Sc2AlN3 in P-3m1, +1.6% uniaxial strain along [0001] by DFT (PBEsol) -> softest optical mode frequency at q = 0 (negative if unstable) 177.1 1/cm
niobium iron antimonide half-Heusler by DFT (LDA) -> softest optical mode frequency at q = 0 (negative if unstable) 216.4 1/cm
orthorhombic Al<sub>3</sub>PAs<sub>2</sub> in Imm2 by GFN1-xTB (tight binding) -> softest optical mode frequency at q = 0 (negative if unstable) 67.71 1/cm
cuprite red copper oxide, -0.75% strain applied along the [001] axis by DFT (PBE) -> softest optical mode frequency at q = 0 (negative if unstable) 65.90 1/cm
BaSr2O3 in P-3m1, -3% uniaxial strain along [0001] by DFT (PBEsol) -> softest optical mode frequency at q = 0 (negative if unstable) 71.72 1/cm
TiSiO4 in I-4 by DFT (PBE) -> softest optical mode frequency at q = 0 (negative if unstable) 22.03 1/cm, mean electronic dielectric constant ε<sub>∞</sub> 2.600, direction-averaged n(0) 1.612, birefringence Δn (n<sub>e</sub> − n<sub>o</sub>) 0.000
rhombohedral Hf<sub>3</sub>Sn<sub>3</sub>N<sub>8</sub> in R-3m by PET-OMAD-S (machine-learned potential) -> softest optical mode frequency at q = 0 (negative if unstable) 64.40 1/cm
orthorhombic SnGeO<sub>4</sub> in Cmmm, +1.6% strain applied along the [100] axis by PET-MAD-S 1.6+D3(BJ) (machine-learned potential) -> softest optical mode frequency at q = 0 (negative if unstable) 133.5 1/cm
trigonal CdHgZnTe<sub>3</sub> in P3m1 by DFT (PBE) -> softest optical mode frequency at q = 0 (negative if unstable) 21.19 1/cm
orthorhombic In<sub>2</sub>NP in Pmc2<sub>1</sub>, -1% strain applied along the [100] axis by SevenNet-l3i5+D3(BJ) (machine-learned potential) -> softest optical mode frequency at q = 0 (negative if unstable) 58.51 1/cm
Pb2SbNbO6 in Amm2 by DFT (PBEsol) -> softest optical mode frequency at q = 0 (negative if unstable) -38.93 1/cm, mean electronic dielectric constant ε<sub>∞</sub> 6.410, direction-averaged n(0) 2.532
3R-calcium disilicide, ε<sub>biax</sub> = -2.4% in the (0001) plane by PET-OMat-S (machine-learned potential) -> softest optical mode frequency at q = 0 (negative if unstable) 156.2 1/cm
tetragonal Ni<sub>2</sub>AuSn in P4/mmm by PET-OMat-S (machine-learned potential) -> softest optical mode frequency at q = 0 (negative if unstable) 64.15 1/cm
tetragonal Mg<sub>4</sub>STe<sub>3</sub> in P-4m2, ε<sub>biax</sub> = +1.5% in the (001) plane by PET-OMat-S (machine-learned potential) -> softest optical mode frequency at q = 0 (negative if unstable) 45.58 1/cm
hcp copper in P6<sub>3</sub>/mmc, ε<sub>biax</sub> = +1.2% in the (11-20) plane by DFT (PBEsol) -> softest optical mode frequency at q = 0 (negative if unstable) 101.5 1/cm
diantimony tritelluride (Sb<sub>2</sub>Te<sub>3</sub>), two-dimensional (2D) nanosheet, in-plane ε<sub>xx</sub> = ε<sub>yy</sub> = +1.5% by DFT (PBE) -> softest optical mode frequency at q = 0 (negative if unstable) 44.51 1/cm